DFT results

Formula & System & Method & Remark & Result \\
\hline
bare hex-La2O3(0001) & ordered monolayer of the amine C8H19N (R-NH2 → RNH2*, R = octyl) & rev-vdW-DF2 & this kind of calculation missed its lab check & packing density with the lowest energy per molecule (out of 2.99, 3.74 and 4.99) 3.74 molecules/nm² \\
bare Al(111) & ordered monolayer of the carboxylic acid C19H38O2 (R-COOH → RCOO* + ½ H2, R = octadecyl) & rev-vdW-DF2 & this kind of calculation missed its lab check & packing density with the lowest energy per molecule (out of 3.63, 4.15 and 4.84) 4.15 molecules/nm² \\
bare MgO(100) & ordered monolayer of the sulfonic acid C8H18O3S (R-SO3H → RSO3* + H*, R = octyl, H* on a surface anion) & BEEF-vdW on rev-vdW-DF2 geometries & this kind of calculation missed its lab check & packing density with the lowest energy per molecule (out of 3.25, 3.79 and 4.55) 3.25 molecules/nm² \\
(110) face of bare tantalum & ordered monolayer of the phosphonic acid C7H9O3P (R-PO(OH)2 → RPO3H* + ½ H2, R = benzyl) & optB88-vdW on rev-vdW-DF2 geometries & this kind of calculation missed its lab check & packing density with the lowest energy per molecule (out of 3.72, 4.35 and 5.21) 3.72 molecules/nm² \\
bare RuAl(110) & ordered monolayer of the phosphonic acid C11H23O3P (R-PO(OH)2 → RPO3H* + ½ H2, R = undec-10-enyl) & rev-vdW-DF2 & this kind of calculation missed its lab check; r2SCAN+rVV10's magnetism here may be an artefact & packing density with the lowest energy per molecule (out of 3.19 and 3.99) 3.19 molecules/nm² \\
bare rutile TiO2(110) & ordered monolayer of the carboxylic acid C11H5F17O2 (R-COOH → RCOO* + H*, R = 1H,1H,2H,2H-perfluorodecyl, H* on a surface anion) & optB88-vdW on rev-vdW-DF2 geometries & this kind of calculation missed its lab check; sensitive to the slab's thickness; at one density or more, protons moved, so the layer isn't quite the equation's product & packing density with the lowest energy per molecule (out of 2.09, 2.61 and 3.49) 2.61 molecules/nm² \\
clean AlN(10-10) surface & ordered monolayer of the phosphonic acid C4H11O3P (R-PO(OH)2 → RPO3H* + H*, R = butyl, H* on a surface anion) & BEEF-vdW on rev-vdW-DF2 geometries & this kind of calculation missed its lab check; at one density or more, protons moved, so the layer isn't quite the equation's product; at one density or more, the molecules pull a cation off the surface, and may etch it & packing density with the lowest energy per molecule (out of 2.59, 3.24 and 4.32) 3.24 molecules/nm² \\
bare tetragonal SrTiO3(001), SrO-ended & ordered monolayer of the thiol C4H10S (R-SH → RS* + H*, R = butyl, H* on a surface anion) & r2SCAN+rVV10 on rev-vdW-DF2 geometries & this kind of calculation missed its lab check; at one density or more, protons moved, so the layer isn't quite the equation's product & packing density with the lowest energy per molecule (out of 3.3 and 4.95) 3.30 molecules/nm² \\
(0001) face of bare rhenium & ordered monolayer of the phosphonic acid C8H19O3P (R-PO(OH)2 → RPO3H* + ½ H2, R = octyl) & optB88-vdW on rev-vdW-DF2 geometries & this kind of calculation missed its lab check & packing density with the lowest energy per molecule (out of 3.81, 4.36 and 5.08) 5.08 molecules/nm² \\
clean wurtzite ZnO(10-10) & ordered monolayer of the thiol C6HF5S (R-SH → RS* + H*, R = pentafluorophenyl, H* on a surface anion) & BEEF-vdW on rev-vdW-DF2 geometries & this kind of calculation missed its lab check & packing density with the lowest energy per molecule (out of 2.39, 2.98 and 3.98) 2.98 molecules/nm² \\
bare Pt(111) & ordered monolayer of the carboxylic acid C12H24O2 (R-COOH → RCOO* + ½ H2, R = undecyl) & BEEF-vdW on rev-vdW-DF2 geometries & this kind of calculation missed its lab check & packing density with the lowest energy per molecule (out of 3.75, 4.28 and 5) 3.75 molecules/nm² \\
(100) face of bare copper & ordered monolayer of the sulfonic acid C6H6O3S (R-SO3H → RSO3* + ½ H2, R = phenyl) & optB88-vdW on rev-vdW-DF2 geometries & this kind of calculation missed its lab check & packing density with the lowest energy per molecule (out of 3.94, 4.51 and 5.26) 3.94 molecules/nm² \\
(110) face of bare molybdenum & ordered monolayer of the thiol C7H8S (R-SH → RS* + ½ H2, R = benzyl) & BEEF-vdW on rev-vdW-DF2 geometries & this kind of calculation missed its lab check & packing density with the lowest energy per molecule (out of 3.58, 4.09 and 4.77) 3.58 molecules/nm² \\
bare TiC(100) & ordered monolayer of the amine C8H19N (R-NH2 → RNH2*, R = octyl) & BEEF-vdW on rev-vdW-DF2 geometries & this kind of calculation missed its lab check & packing density with the lowest energy per molecule (out of 3.57, 4.29 and 5.36) 4.29 molecules/nm² \\
bare Ir(111) & ordered monolayer of the thiol C6H6S (R-SH → RS* + ½ H2, R = phenyl) & r2SCAN+rVV10 on rev-vdW-DF2 geometries & this kind of calculation missed its lab check & packing density with the lowest energy per molecule (out of 3.93, 4.49 and 5.24) 3.93 molecules/nm² \\
bare rutile GeO2(110) & ordered monolayer of the sulfonic acid C18H38O3S (R-SO3H → RSO3* + H*, R = octadecyl, H* on a surface anion) & rev-vdW-DF2 & this kind of calculation missed its lab check; sensitive to the slab's thickness; at one density or more, not every molecule is bonded to the surface; at one density or more, protons moved, so the layer isn't quite the equation's product & packing density with the lowest energy per molecule (out of 2.8, 3.74 and 4.2) 2.80 molecules/nm² \\
(0001) face of 4H-SiC fully covered with OH, one on each surface Si atom & ordered monolayer of the silanetriol C6H3F5O3Si (O-H* + R-Si(OH)3 → O-Si(OH)2R* + H2O, R = pentafluorophenyl) & rev-vdW-DF2 & this kind of calculation missed its lab check; on the hexagonally stacked one of this polytype's two terraces; the silanes aren't cross-linked & packing density with the lowest energy per molecule (out of 3.05, 3.49 and 4.07) 3.05 molecules/nm² \\
bare WC(0001), ending in W & ordered monolayer of the thiol C12H26S (R-SH → RS* + ½ H2, R = dodecyl) & r2SCAN+rVV10 on rev-vdW-DF2 geometries & this kind of calculation missed its lab check & packing density with the lowest energy per molecule (out of 3.9, 4.55 and 5.47) 3.90 molecules/nm² \\
clean ZrN(100) surface & ordered monolayer of the carboxylic acid C11H5F17O2 (R-COOH → RCOO* + ½ H2, R = 1H,1H,2H,2H-perfluorodecyl) & optB88-vdW on rev-vdW-DF2 geometries & this kind of calculation missed its lab check & packing density with the lowest energy per molecule (out of 2.73, 3.18 and 3.82) 3.82 molecules/nm² \\
H/Si(110) (1 ML, on-top sites) & ordered monolayer of the alkene C8H8 (Si-H* + R-CH=CH2 → Si-CH2CH2R*, R = phenyl) & optB88-vdW on rev-vdW-DF2 geometries & this kind of calculation missed its lab check & packing density with the lowest energy per molecule (out of 3.19 and 4.79) 4.79 molecules/nm² \\
bare CoSi2(111), ending in a Si-Co-Si trilayer & ordered monolayer of the carboxylic acid C19H38O2 (R-COOH → RCOO* + ½ H2, R = octadecyl) & rev-vdW-DF2 & this kind of calculation missed its lab check & packing density with the lowest energy per molecule (out of 3.28, 4.1 and 5.47) 4.10 molecules/nm² \\
SiO2(0001) (α-quartz, 9.7 geminal SiOH/nm²) & ordered monolayer of the aminosilane C10H12F5NSi (O-H* + R-SiMe2(NMe2) → O-SiMe2R* + HNMe2, R = pentafluorophenyl) & r2SCAN+rVV10 on rev-vdW-DF2 geometries & this kind of calculation missed its lab check; at one density or more, includes a rearrangement of the surface & packing density with the lowest energy per molecule (out of 1.95, 2.44 and 3.25) 1.95 molecules/nm² \\
(111) face of bare palladium & ordered monolayer of the amine C8H19N (R-NH2 → RNH2*, R = octyl) & BEEF-vdW on rev-vdW-DF2 geometries & this kind of calculation missed its lab check; r2SCAN+rVV10's magnetism here may be an artefact & packing density with the lowest energy per molecule (out of 3.81, 4.36 and 5.09) 3.81 molecules/nm² \\
(111) face of bare rhodium & ordered monolayer of the alcohol C4H10O (R-OH → RO* + ½ H2, R = butyl) & optB88-vdW on rev-vdW-DF2 geometries & this kind of calculation missed its lab check & packing density with the lowest energy per molecule (out of 4.02, 4.6 and 5.36) 4.02 molecules/nm² \\
(111) face of bare gold & ordered monolayer of the phosphonic acid C11H26NO3P (R-PO(OH)2 → RPO3H* + ½ H2, R = 11-aminoundecyl) & r2SCAN+rVV10 on rev-vdW-DF2 geometries & this kind of calculation missed its lab check; without the herringbone reconstruction & packing density with the lowest energy per molecule (out of 3.43, 3.92 and 4.58) 4.58 molecules/nm² \\
clean GaN(10-10) surface & ordered monolayer of the phosphonic acid C11H26NO3P (R-PO(OH)2 → RPO3H* + H*, R = 11-aminoundecyl, H* on a surface anion) & r2SCAN+rVV10 on rev-vdW-DF2 geometries & this kind of calculation missed its lab check; at one density or more, protons moved, so the layer isn't quite the equation's product & packing density with the lowest energy per molecule (out of 2.43, 3.04 and 4.06) 3.04 molecules/nm² \\
bare Ru(0001) & ordered monolayer of the sulfonic acid C10H5F17O3S (R-SO3H → RSO3* + ½ H2, R = 1H,1H,2H,2H-perfluorodecyl) & BEEF-vdW on rev-vdW-DF2 geometries & this kind of calculation missed its lab check & packing density with the lowest energy per molecule (out of 2.27, 2.65 and 3.17) 3.17 molecules/nm² \\
(111) face of bare nickel & ordered monolayer of the carboxylic acid C12H25NO2 (R-COOH → RCOO* + ½ H2, R = 11-aminoundecyl) & optB88-vdW on rev-vdW-DF2 geometries & this kind of calculation missed its lab check & packing density with the lowest energy per molecule (out of 3.85, 4.81 and 5.5) 4.81 molecules/nm² \\
clean Cu2O(111) surface & ordered monolayer of the carboxylic acid C7HF5O2 (R-COOH → RCOO* + H*, R = pentafluorophenyl, H* on a surface anion) & optB88-vdW on rev-vdW-DF2 geometries & this kind of calculation missed its lab check; a non-stoichiometric surface may be more stable; at one density or more, includes a rearrangement of the surface; at one density or more, protons moved, so the layer isn't quite the equation's product & packing density with the lowest energy per molecule (out of 2.15 and 3.23) 3.23 molecules/nm² \\
clean rutile SnO2(110) & ordered monolayer of the amine C10H6F17N (R-NH2 → RNH2*, R = 1H,1H,2H,2H-perfluorodecyl) & BEEF-vdW on rev-vdW-DF2 geometries & this kind of calculation missed its lab check; sensitive to the slab's thickness & packing density with the lowest energy per molecule (out of 1.86, 2.33 and 3.11) 2.33 molecules/nm² \\
clean NiAl(110) surface & ordered monolayer of the thiol C11H24S (R-SH → RS* + ½ H2, R = undecyl) & BEEF-vdW on rev-vdW-DF2 geometries & this kind of calculation missed its lab check & packing density with the lowest energy per molecule (out of 3.46 and 4.33) 3.46 molecules/nm² \\
Ge(111), with one H on each top Ge atom & ordered monolayer of the alkyne C8H6 (Ge-H* + R-C≡CH → Ge-CH=CHR*, R = phenyl) & r2SCAN+rVV10 on rev-vdW-DF2 geometries & this kind of calculation missed its lab check & packing density with the lowest energy per molecule (out of 3.61 and 4.81) 3.61 molecules/nm² \\